Within r2SCAN meta-GGA, orthorhombic Ga$_2$Na$_2$GeS$_6$ [Fdd2, orthorhombic] is found to have a density of 2.86 g/cm³, an energy above competing phases of -28 meV/atom and a cohesive energy of 3.63 eV/atom. In experiments on Ga2Na2GeS6 (Fdd2), the density is 2.918 g/cm³ (orthorhombic, calculated from X-ray cell).
cubic Co$_8$N (cobalt nitride) [Fm-3m, cubic] was studied in r2SCAN meta-GGA, where its density equals 8.75 g/cm³, its energy above competing phases equals 86 meV/atom, its cohesive energy equals 4.65 eV/atom and its states at Fermi level equals 0.77 per eV per atom.
Within DD-r²SCANH with spin-orbit coupling, monoclinic K$_2$Sb$_4$O$_{11}$ [C2/m, monoclinic] is found to have a calculated band gap of 5.9 eV.
pyrite-type PdSb$_2$ was studied in r²SCAN+rVV10, where its bulk modulus equals 101 GPa.
Within HSE06 hybrid DFT, orthorhombic Sr$_3$In$_2$P$_4$ (strontium indium phosphide) [Pnnm, orthorhombic] is found to have a calculated least direct gap of 1.31 eV.
chalcopyrite ZnSiP2 [I-42d] was studied in r²SCAN's bands fitted to HSE06's (with spin-orbit coupling), where its band gap of the bands used, in HSE06 with spin-orbit coupling equals 2.00 eV.
Within r²SCAN+rVV10, from the Fermi surface, tetragonal NiPdTe (nickel palladium telluride) [P4/nmm, tetragonal] is found to have a mean plasma frequency of 5.17 eV.
Within HSE06 hybrid DFT, Na3Ti2Si2O8(PO4) [Cc] is found to have a volume of 12 Å³/atom.
Within r2SCAN meta-GGA, orthorhombic ZrGe$_2$ (zirconium germanide) [Cmcm, orthorhombic] is found to have a redness a* less yellowness b* of -0.3.
Within r²SCAN+U, tetragonal CaMg$_{30}$VO$_{32}$ (calcium magnesium vanadium oxide) [P4/mmm, tetragonal] is found to have a bulk modulus of 165 GPa.
Within r²SCAN+rVV10, the (113) surface of Hg4Te3Se [P-4m2] is found to have a surface energy of 0.3 J/m2.
Within phonons alone in r²SCAN, at 300 K, monoclinic Sr-Zn-In compound Sr$_2$Zn$_3$In [Cm, monoclinic] is found to have a mean free path of electrons at 300 K in r2SCAN, with any correction for spin-orbit coupling of 6.0 nm and a phonon-limited resistivity at 300 K in r2SCAN, with any correction for spin-orbit coupling of 46.43 μΩ cm.